Computed values

ordered Al0.8In0.2P0.4Sb0.6 [#44]
functional: vdW-DF2
conduction-band effective mass: 0.05 m_e

hafnium tin sulfide (HfSn3S8) [#156], in the unit cell of TiSn3S8
functional: r2SCAN+D3(BJ)
conduction-band effective mass: 0.49 m_e

C8H9NOS [#2], 1.5 GPa
functional: HSE06+D3(BJ)
remark: doubtful
conduction-band effective mass: 3.59 m_e

strontium magnesium selenide (Sr2MgSe3) [#164], in the unit cell of Sr2MgS3
functional: r2SCAN
conduction-band effective mass: 0.36 m_e

Mg4Ge3Se5Te2 [R3m]
functional: mBEEF
conduction-band effective mass: 0.26 m_e

Al7N2P2As3 [#8]
functional: PBEsol
remark: doubtful
conduction-band effective mass: 0.31 m_e

ZrO2 [Pca21], +4.5% shear strain between [010] and [100]
functional: BLYP
remark: doubtful
conduction-band effective mass: 1.86 m_e

SrSiTaVO8 [P3]
functional: PBEsol
conduction-band effective mass: 3.99 m_e

Sr2AsCl [R-3m]
functional: HISS
remark: doubtful
conduction-band effective mass: 0.32 m_e

indium gallium arsenide (InGa6As7) [#146]
functional: r2SCAN
conduction-band effective mass: 0.04 m_e

lanthanum zirconium niobium oxide (LaZrNbO6) [#163], in the unit cell of LaTiNbO6
functional: TM
conduction-band effective mass: 1.71 m_e

Cs2BaCdAs2 [I4mm]
functional: r2SCAN
conduction-band effective mass: 0.19 m_e

C7H8Te [#4]
functional: r2SCAN+D3(BJ)
remark: doubtful
conduction-band effective mass: 1.55 m_e

cesium beryllium arsenide (CsBe4As3) [#123]
functional: PBEsol
conduction-band effective mass: 0.35 m_e

rock-salt AlN, -0.75% axial strain in the [001] direction
functional: WC
conduction-band effective mass: 0.40 m_e

CCl3F3Si [C2/m]
functional: r2SCAN+D3(BJ)
conduction-band effective mass: 2.11 m_e